- MgZnSSe [P63mc]: HSE06 formation energy -1.20 eV atom⁻¹
- tetragonal Ba3V2O6 [I4/mmm]: r2SCAN formation energy -2.84 eV atom⁻¹
- AuSnBi [Fddd]: PET-OMat-S (machine-learned potential) formation energy -0.03 eV atom⁻¹
- Ru2Pt7 [P-31m]: MACE-MPA-0 (machine-learned potential) formation energy 0.00 eV atom⁻¹
- trigonal Cs2CeI6 [P-3m1]: r2SCAN formation energy -1.75 eV atom⁻¹
- GeWSSe3 [Pm]: LDA (remark: doubtful: it includes the strain energy of another functional's geometry) formation energy -0.31 eV atom⁻¹
- tetragonal Mn2Fe5Ga [I4/mmm]: PBEsol formation energy -0.01 eV atom⁻¹
- monoclinic BaYLiSe3 [P2_1/m]: LAK (remark: doubtful: it includes the strain energy of another functional's geometry) formation energy -2.03 eV atom⁻¹
- orthorhombic Cu2InSn [Pmmn], starting from the Pmmn structure: LDA (remark: doubtful: it includes the strain energy of another functional's geometry) formation energy 0.07 eV atom⁻¹
- cubic TiPdPb [F-43m]: RPA@r2SCAN formation energy -0.39 eV atom⁻¹
- Zn3CdSi4As6Sb2 [P1]: SevenNet-0 (machine-learned potential) formation energy -0.11 eV atom⁻¹
- orthorhombic Sc3ZnN [Cmcm]: PBEsol formation energy -0.97 eV atom⁻¹
- rhombohedral BeCd6Te7 [R3]: PET-OMAD-S+D3(BJ) (machine-learned potential) formation energy -0.27 eV atom⁻¹
- Sc3CAs [Cmcm]: r2SCAN+SOC formation energy -1.06 eV atom⁻¹
- rhombohedral Sn2Zn3S3Se2 [R3m]: vdW-DF-cx (remark: doubtful: it includes the strain energy of another functional's geometry) formation energy -0.58 eV atom⁻¹
- trigonal SrOsFeSe6 [P-31m]: r2SCAN (remark: not the ground state; doubtful: it includes the strain energy of another functional's geometry) formation energy -0.47 eV atom⁻¹
- tetragonal MgAu8 [I4/mmm]: SCAN+rVV10 (remark: doubtful: it includes the strain energy of another functional's geometry) formation energy -0.21 eV atom⁻¹
- tetragonal BaMg2Au2 [I4/mmm]: r2SCAN formation energy -0.66 eV atom⁻¹
- orthorhombic NbCo6Ag5 [Cmmm]: r2SCAN (remark: doubtful) formation energy 0.38 eV atom⁻¹
- rhombohedral Cd4Be3S6Se [R3m]: PBEsol formation energy -0.66 eV atom⁻¹
- rhombohedral La2SiBr2 [R-3m]: PET-OMAD-S+D3(BJ) (machine-learned potential) formation energy -1.44 eV atom⁻¹
- cubic Au2Sn [Fm-3m]: AM05 formation energy 0.00 eV atom⁻¹
- tetragonal CrRu5Si4 [P4/mmm]: optB88-vdW (remark: not the ground state; doubtful: it includes the strain energy of another functional's geometry) formation energy -0.36 eV atom⁻¹
- U2PdC2 [I4/mmm]: LDA formation energy -0.07 eV atom⁻¹
- Zr4FeN2 [Cmcm], spins ferromagnetic: PBEsol formation energy -1.22 eV atom⁻¹
- rhombohedral CaZrNi2Sb2 [R3m]: LDA formation energy -0.72 eV atom⁻¹
- tetragonal Fe2Co5Ni [I4/mmm]: r2SCAN formation energy -0.05 eV atom⁻¹
- trigonal TiTa6Nb2 [P-3m1]: HSE06 (remark: doubtful: it includes the strain energy of another functional's geometry) formation energy 0.02 eV atom⁻¹
- NbNiSi [Pnma]: BEEF-vdW formation energy -0.72 eV atom⁻¹
- tetragonal LiZrNiIn [P4_222]: PBEsol formation energy -0.21 eV atom⁻¹
- cubic LaPt3 [Pm-3m]: OFR2 formation energy -0.86 eV atom⁻¹
- cubic SrIn5O8 [F-43m]: LAK (remark: doubtful: it includes the strain energy of another functional's geometry) formation energy -2.08 eV atom⁻¹